First-principles data

the surface reaction SiH3CH3(ads) → SiH2CH3(ads) + H(ads) on Co/Si-terminated CoSi(100) initially covered with CH2CHCH2 at 3.4 per nm² (surface cell area 1.17 nm²) was studied in harmonic transition-state theory on optB88-vdW//rev-vdW-DF2 (remark: the same calculation in rev-vdW-DF2 missed its lab check on clean surfaces' barriers; the layer rearranges into a higher form than its reference, and a lower one may exist; the barrier may be too high, as the path starts above the reactants' lowest state), where its log10 of the forward rate constant in s⁻¹ at 200 °C equals 9.0, its log10 of the forward rate constant in s⁻¹ at 300 °C equals 9.7, its log10 of the forward rate constant in s⁻¹ at 400 °C equals 10.2 and its common logarithm of the rate constant of the back reaction in s⁻¹ per site, at 300 °C and unit coverages equals 10.4.

Within harmonic transition-state theory on r2SCAN+rVV10//rev-vdW-DF2, the reaction HCOOH* → HCO* + OH* on Rh(211) precovered with 1.7 hfac per nm² (1.78 nm² cell, hfac: hexafluoroacetylacetonate) (remark: the same calculation in rev-vdW-DF2 missed its lab check on clean surfaces' barriers; the layer has a lower arrangement that the search missed; the search may have missed a lower arrangement of the layer; the slab's lower magnetic state isn't used) is found to have a log10 of the forward rate constant in s⁻¹ at 200 °C of 4.7, a log10 of the forward rate constant in s⁻¹ at 300 °C of 6.1, a log10 of the forward rate constant in s⁻¹ at 400 °C of 7.0 and a common logarithm of the rate constant of the back reaction in s⁻¹ per site, at 300 °C and unit coverages of 1.1.

Within harmonic transition-state theory on optB88-vdW//rev-vdW-DF2, the reaction AlH2(N(CH3)3)* → AlH(N(CH3)3)* + H* on Al-terminated D023-ZrAl3(110) (remark: the same calculation in rev-vdW-DF2 missed its lab check on barriers) is found to have a log10 of the forward rate constant in s⁻¹ at 200 °C of 9.9, a log10 of the forward rate constant in s⁻¹ at 300 °C of 10.5, a log10 of the forward rate constant in s⁻¹ at 400 °C of 11.0 and a common logarithm of the rate constant of the back reaction in s⁻¹ per site, at 300 °C and unit coverages of 11.6.

HCO* → CO* + H* on Ir(100) was studied in harmonic transition-state theory on optB88-vdW//rev-vdW-DF2 (remark: the same calculation in rev-vdW-DF2 missed its lab check on barriers; the saddle is mainly another motion than the bond's breaking), where its log10 of the forward rate constant in s⁻¹ at 200 °C equals 7.7, its log10 of the forward rate constant in s⁻¹ at 300 °C equals 8.9, its log10 of the forward rate constant in s⁻¹ at 400 °C equals 9.7 and its common logarithm of the rate constant of the back reaction in s⁻¹ per site, at 300 °C and unit coverages equals -1.5.

Within harmonic transition-state theory on r2SCAN+rVV10//rev-vdW-DF2, the reaction MoCpN* + H* → MoN* + CpH* on Mo/N-terminated β-Mo2N(001) (remark: the same calculation in rev-vdW-DF2 missed its lab check on barriers; only an estimate, as no saddle converged) is found to have a log10 of the forward rate constant in s⁻¹ at 200 °C, per site at unit coverages of -18.0, a log10 of the forward rate constant in s⁻¹ at 300 °C, per site at unit coverages of -12.7, a log10 of the forward rate constant in s⁻¹ at 400 °C, per site at unit coverages of -9.1 and a common logarithm of the rate constant of the back reaction in s⁻¹ per site, at 300 °C and unit coverages of -5.6.

the dissociation of SiIN(C(CH3)(NCH3))(CH3)* into Me-amd* and SiI* on Co/Si-terminated CoSi2(110) (Me-amd: N,N'-dimethylacetamidinate) was studied in harmonic transition-state theory on RPBE//rev-vdW-DF2, where its log10 of the forward rate constant in s⁻¹ at 200 °C equals 11.1, its log10 of the forward rate constant in s⁻¹ at 300 °C equals 11.5, its log10 of the forward rate constant in s⁻¹ at 400 °C equals 11.7 and its common logarithm of the rate constant of the back reaction in s⁻¹ per site, at 300 °C and unit coverages equals 1.7.

Within harmonic transition-state theory on r2SCAN+rVV10//rev-vdW-DF2, the elementary step Si3H8* → SiH3SiH2SiH2* + H* at the Si/Ti-terminated (0001) surface of Ti5Si3 (remark: the same calculation in rev-vdW-DF2 missed its lab check on barriers; run without spin, with rev-vdW-DF2's change with spin added; the program warned about an electronic state; it probably has a faster way to split) is found to have a log10 of the forward rate constant in s⁻¹ at 200 °C of 9.3, a log10 of the forward rate constant in s⁻¹ at 300 °C of 9.8, a log10 of the forward rate constant in s⁻¹ at 400 °C of 10.2 and a log10 of the reaction probability per gas-surface collision at 300 °C of 0.0.

Within harmonic transition-state theory on rev-vdW-DF2, the reaction Cu(CF3C(O)CC(CF3)O)(cod)* → Cu(cod)* + CF3C(O)CC(CF3)O* on Al/Cu-terminated η2-CuAl(001) (axes b < c < a) (cod: 1,5-cyclooctadiene) (remark: this method missed its lab check on barriers) is found to have a log10 of the forward rate constant in s⁻¹ at 200 °C of 10.3, a log10 of the forward rate constant in s⁻¹ at 300 °C of 10.7, a log10 of the forward rate constant in s⁻¹ at 400 °C of 11.0 and a common logarithm of the rate constant of the back reaction in s⁻¹ per site, at 300 °C and unit coverages of 3.4.

the reaction HfCp2* → Hf(cyclo[CCHCHCHCH])(Cp)* + H* on Si-terminated HfSi(210) (axes b < c < a) was studied in harmonic transition-state theory on RPBE//rev-vdW-DF2, where its log10 of the forward rate constant in s⁻¹ at 200 °C equals 9.1, its log10 of the forward rate constant in s⁻¹ at 300 °C equals 9.7, its log10 of the forward rate constant in s⁻¹ at 400 °C equals 10.2 and its common logarithm of the rate constant of the back reaction in s⁻¹ per site, at 300 °C and unit coverages equals 7.0.

Within harmonic transition-state theory on rev-vdW-DF2, the reaction AlH3(N(CH3)3)* → AlH2(N(CH3)3)* + H* on Al-terminated Al3Ta(110) precovered with 7.2 Br per nm² (surface cell area 1.4 nm²) (remark: this method missed its lab check on clean surfaces' barriers; the surface itself rearranges; the layer has a lower arrangement that the search missed; may include a further rebuilding of the surface; may be too fast, as any rise to the separated fragments isn't counted) is found to have a log10 of the forward rate constant in s⁻¹ at 200 °C of 3.5, a log10 of the forward rate constant in s⁻¹ at 300 °C of 4.8 and a log10 of the forward rate constant in s⁻¹ at 400 °C of 5.8.

the reaction Ru(tmm)* → Ru(CH2C(CH)CH2)* + H* on Al/Ru-terminated RuAl(110) (tmm: trimethylenemethane) was studied in harmonic transition-state theory on optB88-vdW//rev-vdW-DF2 (remark: the same calculation in rev-vdW-DF2 missed its lab check on barriers), where its log10 of the forward rate constant in s⁻¹ at 200 °C equals 10.6, its log10 of the forward rate constant in s⁻¹ at 300 °C equals 11.1, its log10 of the forward rate constant in s⁻¹ at 400 °C equals 11.4 and its common logarithm of the rate constant of the back reaction in s⁻¹ per site, at 300 °C and unit coverages equals 9.0.

Within harmonic transition-state theory on rev-vdW-DF2, the decomposition of surface-bound SiH2Cl2 to surface-bound SiH2Cl and Cl on Si-terminated PtSi(011) (b < a < c) bearing an Si precoverage of 15.8 per nm² (surface cell area 1.58 nm²) (remark: this method missed its lab check on clean surfaces' barriers; the search may have missed a lower arrangement of the layer) is found to have a log10 of the forward rate constant in s⁻¹ at 200 °C of 6.3, a log10 of the forward rate constant in s⁻¹ at 300 °C of 7.3, a log10 of the forward rate constant in s⁻¹ at 400 °C of 8.0 and a log10 of the reaction probability per gas-surface collision at 300 °C of -5.0.